Task: estimate the HSE06 on r2SCAN geometries result for the F-43m phase of SiGe with Bi-for-Si substitution at 6.25% of the Si positions (doping level 1.5×10²¹ cm⁻³) (ordered alloy, neutral dopants in a periodic supercell, undoped r2SCAN lattice parameters, without SOC) (remark: not checked against measurements).
Answer: VBM energy of the doped crystal relative to the pristine VBM, after alignment at the host cores -0.045 eV, spectral weight P<sub>Km</sub>(k) of the valence band edge state 96 %, Bi character of the VBM 5.8 %, doping-induced conduction band edge shift (aligned at the host cores) -0.185 eV, Bloch character retained by the conduction band edge 87 % and Bi character of the CBM 9.3 %

Task: estimate the transition-state theory on ωB97M-V//r2SCAN+rVV10 result for tricarbonyl(trimethylenemethane)ruthenium adsorbed on a full inhibitor layer of butanoic acid (bound by nPrCOOH + OH* → C4H7O2* + H2O; 3.4 per nm²), less one molecule per cell, on amorphous SiO2 with 4.1 OH per nm² (1.45 nm² cell) (remark: not checked against measurements; one patch of a glass that a learned potential made; the slab has a lower form; with estimated vibrations).
Answer: Arrhenius activation energy of molecular desorption at 250 °C 0.55 eV, common logarithm of k<sub>des</sub> in s⁻¹ for the molecularly adsorbed species leaving intact at 150 °C 11.0 and common logarithm of k<sub>des</sub> in s⁻¹ for the molecularly adsorbed species leaving intact at 250 °C 12.3